{"formula": "Ni₅Cu₄", "sg": "I4/mmm", "case": "(001) face, 3.5 Å thin film", "xc": "HSE12s", "remark": "doubtful", "net spin moment [μB/atom]": 0.57}
{"formula": "Lu₂ZrO₅", "sg": "Cmcm", "xc": "HSE06 hybrid DFT", "volume [Å3/atom]": 15.0}
{"formula": "V2CuGa", "sg": "P21/m", "xc": "r2SCAN meta-GGA", "lattice parameter along the a axis [Å]": 3.983, "lattice constant b [Å]": 3.161, "lattice parameter c [Å]": 8.371, "ρ [g/cm^3]": 7.417, "mean distance to the closest neighbouring atom [Å]": 2.541, "conventional unit cell angle β [deg]": 92.42}
{"formula": "CuSbS₂", "sg": "P-1", "case": "point defect Co_Cu (2-fold site), 1-in-8 replacement", "xc": "r²SCAN+rVV10", "substitution energy E_sub [eV]": 0.41}
{"formula": "RhSi₂", "sg": "C2/m", "case": "point defect Pd_Rh (site 2 of 2), 1-in-12 replacement", "xc": "GGA-PBEsol", "substitution energy E_sub [eV]": 0.64}
{"formula": "SnGeSe₂", "case": "point defect Bi_Se (next to 2 Ge and 1 Sn) in a sheet, 1-in-16 replacement", "xc": "PET-OMAD-S (machine-learned potential)", "substitution energy E_sub [eV]": 1.13}
{"formula": "WMo3S2Te6", "sg": "Cm", "case": "neutral Te vacancy (site 3 of 6), 24-atom cell", "xc": "r²SCANh", "theoretical largest spacing between adjacent energy levels near the Fermi level [eV]": 0.345, "theoretical HOMO-LUMO gap [eV]": 0.345}
{"formula": "W6IrCo", "sg": "Pm-3", "case": "neutral Co vacancy, 32-atom cell", "xc": "GGA-PBEsol", "electronic DOS in a window of about ±0.4 eV centered on the Fermi energy [states/eV per atom]": 1.053, "total spin magnetic moment of the cell [Bohr magnetons]": 0.000, "highest spin moment of any atom [Bohr magnetons]": 0.000}
{"formula": "CaGa₃Al", "sg": "I4mm", "case": "point defect V_Ca×, 25 atoms/cell", "xc": "SCAN", "electronic DOS in a window of about ±0.4 eV centered on the Fermi energy [states/eV per atom]": 0.273}
{"formula": "Sr₂Pd₃", "sg": "Cmce", "case": "(110) face, 7.2 Å thin film", "xc": "GGA-PBEsol", "work function [eV]": 3.26}
{"formula": "BiAlO₃", "sg": "Pcca", "xc": "HSE06 hybrid DFT", "volume [Å3/atom]": 13.4}
{"formula": "RbKNaSb", "sg": "P-3m1", "xc": "GGA-PBEsol", "remark": "without LO-TO splitting", "top zone-centre optical mode [cm⁻¹]": 148}